DFT results

Crystal	Symmetry	System	Functional	Longest Cl bond length in the first coordination shell [Å]	Strain averaged over the two transverse directions [%]
gold(III) chloride (AuCl3)	P21/c, #14	uniaxial strain ∥ [100]: -1%	HSE06+D3	2.345	0.158